r²SCAN + spin-orbit coupling + Boltzmann transport with a constant mean free path gives Nb3B4 (No. 71) (crystal structure from r²SCAN, cell edges a, b, c in order of increasing length) (remark: the same calculation in r2SCAN missed its lab check) an effective carrier density derived from the magnitude of the averaged Hall coefficient at 295 K of 4.81 ×10²² cm⁻³ and a ratio of Hall mobility to mean free path (in nm) at 295 K of 1.22 cm²/Vs.
PBEsol + Boltzmann transport with a constant mean free path gives Ta2Te3 (C2/m) (r2SCAN structure, axes b < c < a) (remark: the same calculation in r2SCAN missed its lab check; without dispersion, so weakly bound layers or chains may lie too far apart; so anisotropic that a polycrystal's value can lie far from the mean) an effective carrier density derived from the magnitude of the averaged Hall coefficient at 295 K of 0.535 ×10²² cm⁻³ and a ratio of Hall mobility to mean free path (in nm) at 295 K of 2.11 cm²/Vs.
PBEsol + Boltzmann transport with a constant mean free path gives ZrPd (Cmcm) (r2SCAN structure, axes a < c < b) (remark: the same calculation in r2SCAN missed its lab check; the lattice has imaginary phonons at 295 K in one or more functionals) an effective carrier density derived from the magnitude of the averaged Hall coefficient at 295 K of 2.82 ×10²² cm⁻³ and a ratio of Hall mobility to mean free path (in nm) at 295 K of 1.31 cm²/Vs.
r²SCAN + spin-orbit coupling + Boltzmann transport with a constant mean free path predicts that YPd2Si (No. 62) (r2SCAN-relaxed structure, c < b < a) (remark: the same calculation in r2SCAN missed its lab check; so anisotropic that a polycrystal's value can lie far from the mean) has an effective carrier density derived from the magnitude of the averaged Hall coefficient at 295 K of 1.93 ×10²² cm⁻³ and a ratio of Hall mobility to mean free path (in nm) at 295 K of 1.07 cm²/Vs.
r²SCAN + spin-orbit coupling + Boltzmann transport with a constant mean free path gives Hf3As2 (No. 62) (relaxed using the r2SCAN functional, b the shortest axis and a the longest) (remark: the same calculation in r2SCAN missed its lab check) an effective carrier density derived from the magnitude of the averaged Hall coefficient at 295 K of 0.535 ×10²² cm⁻³ and a ratio of Hall mobility to mean free path (in nm) at 295 K of 3.25 cm²/Vs.
LAK + Boltzmann transport with a constant mean free path predicts that CrB-type HfAl (at the r2SCAN equilibrium geometry, lattice constants ordered a < c < b) (remark: the same calculation in r2SCAN missed its lab check; so anisotropic that a polycrystal's value can lie far from the mean) has an effective carrier density derived from the magnitude of the averaged Hall coefficient at 295 K of 1.24 ×10²² cm⁻³ and a ratio of Hall mobility to mean free path (in nm) at 295 K of 4.03 cm²/Vs.
r²SCAN + spin-orbit coupling + Boltzmann transport with a constant mean free path predicts that alpha-hafnium metal (DFT-r2SCAN optimised crystal structure) (remark: the same calculation in r2SCAN missed its lab check) has an effective carrier density derived from the magnitude of the averaged Hall coefficient at 295 K of 4.60 ×10²² cm⁻³ and a ratio of Hall mobility to mean free path (in nm) at 295 K of 0.949 cm²/Vs.
r²SCAN + Boltzmann transport with a constant mean free path gives MgAg2In (Fm-3m) (r2SCAN structure) (remark: this method missed its lab check; the lattice has imaginary phonons at 295 K in one or more functionals) an effective carrier density derived from the magnitude of the averaged Hall coefficient at 295 K of 2.66 ×10²² cm⁻³ and a ratio of Hall mobility to mean free path (in nm) at 295 K of 1.94 cm²/Vs.
r²SCAN + spin-orbit coupling + Boltzmann transport with a constant mean free path gives Hf6NiSb2 (No. 189) (DFT-r2SCAN optimised crystal structure) (remark: the same calculation in r2SCAN missed its lab check; so anisotropic that a polycrystal's value can lie far from the mean) an effective carrier density derived from the magnitude of the averaged Hall coefficient at 295 K of 0.268 ×10²² cm⁻³.
HSE06 + Boltzmann transport with a constant mean free path gives Rh2Ga9 (No. 14) (r2SCAN-optimized geometry with lattice parameters b < a < c) (remark: the same calculation in r2SCAN missed its lab check) an effective carrier density derived from the magnitude of the averaged Hall coefficient at 295 K of 3.04 ×10²² cm⁻³ and a ratio of Hall mobility to mean free path (in nm) at 295 K of 0.744 cm²/Vs.
LAK + Boltzmann transport with a constant mean free path gives LuNiBC (No. 129) (DFT-r2SCAN optimised crystal structure) (remark: the same calculation in r2SCAN missed its lab check) an effective carrier density derived from the magnitude of the averaged Hall coefficient at 295 K of 1.49 ×10²² cm⁻³ and a ratio of Hall mobility to mean free path (in nm) at 295 K of 1.72 cm²/Vs.
PBEsol + Boltzmann transport with a constant mean free path predicts that MoAl12 (No. 204) (DFT-r2SCAN optimised crystal structure) (remark: the same calculation in r2SCAN missed its lab check) has an effective carrier density derived from the magnitude of the averaged Hall coefficient at 295 K of 1.28 ×10²² cm⁻³ and a ratio of Hall mobility to mean free path (in nm) at 295 K of 2.26 cm²/Vs.
PBEsol + Boltzmann transport with a constant mean free path predicts that V3Zn2N (No. 213) (DFT-r2SCAN optimised crystal structure) (remark: the same calculation in r2SCAN missed its lab check) has an effective carrier density derived from the magnitude of the averaged Hall coefficient at 295 K of 0.345 ×10²² cm⁻³ and a ratio of Hall mobility to mean free path (in nm) at 295 K of 4.36 cm²/Vs.
r²SCAN + spin-orbit coupling + Boltzmann transport with a constant mean free path predicts that CaNiGe (No. 129) (DFT-r2SCAN optimised crystal structure) (remark: the same calculation in r2SCAN missed its lab check; so anisotropic that a polycrystal's value can lie far from the mean) has an effective carrier density derived from the magnitude of the averaged Hall coefficient at 295 K of 6.01 ×10²² cm⁻³ and a ratio of Hall mobility to mean free path (in nm) at 295 K of 0.843 cm²/Vs.
LAK + Boltzmann transport with a constant mean free path predicts that Au3Cd5 (No. 140) (DFT-r2SCAN optimised crystal structure) (remark: the same calculation in r2SCAN missed its lab check) has an effective carrier density derived from the magnitude of the averaged Hall coefficient at 295 K of 1.04 ×10²² cm⁻³ and a ratio of Hall mobility to mean free path (in nm) at 295 K of 2.64 cm²/Vs.
r²SCAN + spin-orbit coupling + Boltzmann transport with a constant mean free path gives BaZnPb (No. 194) (DFT-r2SCAN optimised crystal structure) (remark: the same calculation in r2SCAN missed its lab check; so anisotropic that a polycrystal's value can lie far from the mean) an effective carrier density derived from the magnitude of the averaged Hall coefficient at 295 K of 0.120 ×10²² cm⁻³ and a ratio of Hall mobility to mean free path (in nm) at 295 K of 4.36 cm²/Vs.
HSE06 + Boltzmann transport with a constant mean free path gives BaCu2Ga (No. 166) (DFT-r2SCAN optimised crystal structure) (remark: the same calculation in r2SCAN missed its lab check; so anisotropic that a polycrystal's value can lie far from the mean) an effective carrier density derived from the magnitude of the averaged Hall coefficient at 295 K of 2.28 ×10²² cm⁻³ and a ratio of Hall mobility to mean free path (in nm) at 295 K of 1.90 cm²/Vs.
r²SCAN + Boltzmann transport with a constant mean free path predicts that Hf2Al3 (No. 43) (r²SCAN geometry, c < a < b setting) (remark: this method missed its lab check) has an effective carrier density derived from the magnitude of the averaged Hall coefficient at 295 K of 1.41 ×10²² cm⁻³ and a ratio of Hall mobility to mean free path (in nm) at 295 K of 2.38 cm²/Vs.
LAK + Boltzmann transport with a constant mean free path gives Lu4Ni13C4 (No. 65) (r²SCAN geometry, c < a < b setting) (remark: the same calculation in r2SCAN missed its lab check) an effective carrier density derived from the magnitude of the averaged Hall coefficient at 295 K of 12.2 ×10²² cm⁻³ and a ratio of Hall mobility to mean free path (in nm) at 295 K of 0.205 cm²/Vs.
r²SCAN + Boltzmann transport with a constant mean free path predicts that LaPtSi2 (No. 63) (r²SCAN geometry, c < a < b setting) (remark: this method missed its lab check; so anisotropic that a polycrystal's value can lie far from the mean) has an effective carrier density derived from the magnitude of the averaged Hall coefficient at 295 K of 1.81 ×10²² cm⁻³ and a ratio of Hall mobility to mean free path (in nm) at 295 K of 2.00 cm²/Vs.
LAK + Boltzmann transport with a constant mean free path predicts that rock-salt scandium monoselenide (No. 225) (DFT-r2SCAN optimised crystal structure) (remark: the same calculation in r2SCAN missed its lab check; the lattice has imaginary phonons at 295 K in one or more functionals) has an effective carrier density derived from the magnitude of the averaged Hall coefficient at 295 K of 3.15 ×10²² cm⁻³ and a ratio of Hall mobility to mean free path (in nm) at 295 K of 2.06 cm²/Vs.
r²SCAN + Boltzmann transport with a constant mean free path gives Li4Ba3Sn8 (No. 12) (relaxed using the r2SCAN functional, b the shortest axis and a the longest) (remark: this method missed its lab check; so anisotropic that a polycrystal's value can lie far from the mean) an effective carrier density derived from the magnitude of the averaged Hall coefficient at 295 K of 0.165 ×10²² cm⁻³ and a ratio of Hall mobility to mean free path (in nm) at 295 K of 4.31 cm²/Vs.
PBEsol + Boltzmann transport with a constant mean free path gives YNi4P2 (No. 136) (DFT-r2SCAN optimised crystal structure) (remark: the same calculation in r2SCAN missed its lab check) an effective carrier density derived from the magnitude of the averaged Hall coefficient at 295 K of 1.98 ×10²² cm⁻³ and a ratio of Hall mobility to mean free path (in nm) at 295 K of 1.91 cm²/Vs.
LAK + Boltzmann transport with a constant mean free path gives ScAuGe (P63mc) (r2SCAN structure) (remark: the same calculation in r2SCAN missed its lab check) an effective carrier density derived from the magnitude of the averaged Hall coefficient at 295 K of 0.245 ×10²² cm⁻³ and a ratio of Hall mobility to mean free path (in nm) at 295 K of 1.72 cm²/Vs.
r²SCAN + Boltzmann transport with a constant mean free path predicts that ScIr3B (No. 221) (DFT-r2SCAN optimised crystal structure) (remark: this method missed its lab check) has an effective carrier density derived from the magnitude of the averaged Hall coefficient at 295 K of 16.6 ×10²² cm⁻³ and a ratio of Hall mobility to mean free path (in nm) at 295 K of 0.268 cm²/Vs.
PBEsol + Boltzmann transport with a constant mean free path gives IrCuB (Fdd2) (r2SCAN structure, axes c < a < b) (remark: the same calculation in r2SCAN missed its lab check) an effective carrier density derived from the magnitude of the averaged Hall coefficient at 295 K of 1.66 ×10²² cm⁻³ and a ratio of Hall mobility to mean free path (in nm) at 295 K of 1.04 cm²/Vs.
PBEsol + Boltzmann transport with a constant mean free path predicts that blue gold (AuIn2) (DFT-r2SCAN optimised crystal structure) (remark: the same calculation in r2SCAN missed its lab check) has an effective carrier density derived from the magnitude of the averaged Hall coefficient at 295 K of 18.8 ×10²² cm⁻³ and a ratio of Hall mobility to mean free path (in nm) at 295 K of 0.294 cm²/Vs.
PBEsol + Boltzmann transport with a constant mean free path gives Re3N (No. 187) (DFT-r2SCAN optimised crystal structure) (remark: the same calculation in r2SCAN missed its lab check) an effective carrier density derived from the magnitude of the averaged Hall coefficient at 295 K of 12.7 ×10²² cm⁻³ and a ratio of Hall mobility to mean free path (in nm) at 295 K of 0.585 cm²/Vs.
r²SCAN + spin-orbit coupling + Boltzmann transport with a constant mean free path gives LaCoAl4 (Pmma) (r2SCAN structure, axes b < c < a) (remark: the same calculation in r2SCAN missed its lab check) an effective carrier density derived from the magnitude of the averaged Hall coefficient at 295 K of 2.13 ×10²² cm⁻³ and a ratio of Hall mobility to mean free path (in nm) at 295 K of 0.467 cm²/Vs.
LAK + Boltzmann transport with a constant mean free path predicts that ZrTiAs (No. 139) (DFT-r2SCAN optimised crystal structure) (remark: the same calculation in r2SCAN missed its lab check; so anisotropic that a polycrystal's value can lie far from the mean) has an effective carrier density derived from the magnitude of the averaged Hall coefficient at 295 K of 0.709 ×10²² cm⁻³ and a ratio of Hall mobility to mean free path (in nm) at 295 K of 4.95 cm²/Vs.
PBEsol + Boltzmann transport with a constant mean free path predicts that Pt3Bi2Se2 (I213) (r2SCAN structure) (remark: the same calculation in r2SCAN missed its lab check) has an effective carrier density derived from the magnitude of the averaged Hall coefficient at 295 K of 2.70 ×10²² cm⁻³ and a ratio of Hall mobility to mean free path (in nm) at 295 K of 0.710 cm²/Vs.
HSE06 + Boltzmann transport with a constant mean free path gives ZrTi2H4 (No. 227) (DFT-r2SCAN optimised crystal structure) (remark: the same calculation in r2SCAN missed its lab check; its Fermi surface is small, so slight doping could change this greatly; this method found a gap on its coarse mesh, which may be false) an effective carrier density derived from the magnitude of the averaged Hall coefficient at 295 K of 0.813 ×10²² cm⁻³ and a ratio of Hall mobility to mean free path (in nm) at 295 K of 0.119 cm²/Vs.